{"compound": "elementary step *N2H4 → 2 *NH2 on Mo(110) in the presence of 12.5 preadsorbed NH species per nm²", "system": "surface cell area 1.12 nm²", "method": "r2SCAN+rVV10//rev-vdW-DF2", "remark": "not checked against measurements", "reaction energy with each species adsorbed separately [eV]": -2.51}
{"compound": "reaction Ru(CH2CHCHCH2)* + O* → Ru* + CH2CHCHCH2O* on Ru(10-11)", "method": "rev-vdW-DF2", "remark": "this method puts whole depositions too far uphill", "reaction energy with each species adsorbed separately [eV]": 0.66}
{"compound": "amorphous SiO2 surface bearing 4.1 OH groups per nm²", "system": "reaction O-H* + Si2H6 → O-SiH3* + SiH4, 1.45 nm² supercell", "method": "rev-vdW-DF2//r2SCAN+rVV10", "remark": "not checked against measurements; one patch of a glass that a learned potential made; the slab has a lower form", "reaction energy including product desorption, relative to the separated reactants [eV]": -1.07}
{"compound": "the reaction CH3F* → CH3* + F* on Ir(211)", "method": "r2SCAN+rVV10//rev-vdW-DF2", "remark": "not checked against measurements", "reaction energy with each species adsorbed separately [eV]": -1.62}
{"compound": "the reaction CHCHCCHCH* → CHCHCCHC* + H* on Ni(111)", "method": "optB88-vdW//rev-vdW-DF2", "remark": "not checked against measurements", "reaction energy with each species adsorbed separately [eV]": 0.15}